Calculated properties

## tungsten disilicide (WSi2) [I4/mmm], Ni_Si defect, rich limits set by the pure elements or spontaneous vacancies, ignoring other compounds
r²SCAN results
remark: not checked against measurements; may not be converged with the cell's size
defect formation energy of dissolved Ni, W-rich chemical potentials, bulk Ni reference: 0.73 eV
defect formation energy of dissolved Ni, Si-rich chemical potentials, bulk Ni reference: 1.20 eV

## titanium trialuminide (TiAl3) [I4/mmm], Co_Ti defect, rich limits set by the pure elements or spontaneous vacancies, ignoring other compounds
RPBE on r2SCAN geometries results
remark: not checked against measurements
defect formation energy of dissolved Co, Ti-rich chemical potentials, bulk Co reference: 1.25 eV
defect formation energy of dissolved Co, Al-rich chemical potentials, bulk Co reference: -0.30 eV

## additional tin atom in the amorphous AlN matrix, charge +1, Fermi level at mid-gap, mean over cells' lowest sites
PBEsol on r2SCAN geometries results
remark: not checked against measurements; a learned potential made the glass; the glass settled further in some cells
solution energy with bulk tin as the reference state: 2.15 eV
formation energy with μ_Sn set to the energy of an isolated Sn atom: -1.42 eV

## additional lanthanum atom in the amorphous SiO2 matrix, charge +2, Fermi level at mid-gap, mean over cells' lowest sites
PBEsol on r2SCAN geometries results
remark: not checked against measurements; a learned potential made the glass; charge or spin leaves the guest in some cells
solution energy with bulk lanthanum as the reference state: -0.28 eV
formation energy with μ_La set to the energy of an isolated La atom: -5.02 eV

## Mo3Al [Pm-3n], H_i defect, most stable site, H taken from H2 gas
RPBE on rescaled r2SCAN geometries results
remark: not checked against measurements
E_sol (no ZPE): 0.59 eV
dissolution energy with r2SCAN zero-point correction: 0.68 eV

## TaC [Fm-3m], interstitial Cl, most stable site, Cl takes a site of C and pushes that atom out, Cl next to 6 C and 6 Ta, host C displaced off the lattice sites, Cl taken from HCl with release of H2
r²SCAN results
remark: not checked against measurements; the small cell strains the interstitial, raising its energy
E_sol (no ZPE): 9.08 eV
ZPE-corrected solution energy: 9.09 eV

## iridium (Ir) [Fm-3m], I_i defect, most stable site, I next to 6 Ir, I taken from HI with release of H2
RPBE on rescaled r2SCAN geometries results
remark: not checked against measurements; the small cell strains the interstitial, raising its energy
E_sol (no ZPE): 12.24 eV
dissolution energy with r2SCAN zero-point correction: 12.28 eV

## borophosphosilicate glass (Si28B6P4O75, B:P:Si = 3:2:14), one H2 molecule, at one cell's lowest site, centred 2.86 Å from the nearest atom of the undisturbed glass, closest contact H to B 2.84 Å
rev-vdW-DF2 on r2SCAN+rVV10 geometries results
remark: not checked against measurements; the glass is a bond-switching model
insertion energy (from the gas phase, negative when bound): -0.14 eV

## additional ruthenium atom in the amorphous Ga2O3 matrix, charge +2, Fermi level at mid-gap, mean over cells' lowest sites
r2SCAN+rVV10 on r2SCAN geometries results
remark: not checked against measurements; a learned potential made the glass; charge or spin leaves the guest in some cells; an electronic state is unsure
solution energy with bulk ruthenium as the reference state: 0.56 eV
formation energy with μ_Ru set to the energy of an isolated Ru atom: -6.11 eV

## extra Cu atom in organosilicate glass (SiCOH) with one methyl group to three Si, charge +1, Fermi level at mid-gap, mean over cells' lowest sites
PBEsol on r2SCAN geometries results
remark: not checked against measurements; the glass is a bond-switching model
solution energy with bulk copper as the reference state: 2.35 eV
formation energy with μ_Cu set to the energy of an isolated Cu atom: -1.73 eV

## vanadium (V) [Im-3m], one carbon atom captured by a single vacancy, C next to 6 V, including the vacancy's formation, C taken from diamond
r2SCAN+rVV10 on rescaled r2SCAN geometries results
remark: not checked against measurements; run without spin, though r2SCAN would give the crystal moments
E_sol (no ZPE): 1.08 eV

## Si30C10O55H30 supercell representing OSG (SiCOH) with 1 terminal methyl per 3 Si, one HCl molecule, at one cell's lowest site, centred 2.93 Å from the nearest atom of the undisturbed glass, closest contact H to O 1.93 Å
r2SCAN+rVV10 results
remark: not checked against measurements; the glass is a bond-switching model
insertion energy (from the gas phase, negative when bound): -0.46 eV
ZPE term in the dissolution energy: 0.05 eV